DFT results

formula, space group, theory, V/N [Å^3/atom]
AsLa5P3Sb, Cm, DFT-PBEsol, 28
LiAuP2, C2/m, PET-OMat-S (machine-learned potential), 20